Calculated properties

CrF5 in Pbcm, (010) surface, ending in half a plane of F over F, from the bulk band edges by r2SCAN+U+rVV10 → ionization potential 9.4 eV
Ge2SeS3 in Cm, (20-1)-oriented surface, S-terminated, with S and 2 Ge beneath, from the bulk band edges by DFT-HSE06 → ionization potential 7.0 eV